DFT results

| compound | system | functional | remark | nuclear quadrupole coupling constant C_Q of ⁷¹Ga [MHz] |
|---|---|---|---|---|
| InGaZnO4 (amorphous, low density, 4.75 g/cm³) | Ga atom (bonded to 4 O; 3.23 Å from the defect) at an O vacancy holding one H (charge +1; as H on metal; the missing O was bonded to 2 In and 1 Ga; nearest metals Ga at 1.9 Å, In at 2.1 Å, In at 2.5 Å, Ga at 3.3 Å and In at 3.7 Å) | LAK on r2SCAN geometries | such values missed their lab check; a learned potential made the glass | -15.9 |